Calculations on L10 NiFe [P4/mmm] with PBE yield a total magnetic moment per atom of 1.64 μB/atom. Experiment gives Fe0.5Ni0.5 (alloy, Fm-3m) a saturation moment per atom of 1.56 μB (single crystal, 300 K, disordered, volume magnetization).